DFT results

[r²SCAN] amorphous InGaZnO4, O vacancy (charge +1; the missing O was bonded to 2 In and 1 Zn; nearest metals In at 1.9 Å, In at 2.2 Å, Zn at 2.5 Å, Ga at 3.4 Å and Ga at 3.6 Å) (remark: not checked against measurements; a learned potential made the glass; this form is never the stable one in HSE06): second-moment width √M2 of the full In, Ga and H ESR hyperfine envelope = 379.7 mT, rms width of the whole ESR spectrum from In, Ga and H hyperfine coupling with the dominant nucleus omitted = 99.1 mT, spin participation number divided by the number of atoms in the cell (N ≈ 170) = 0.039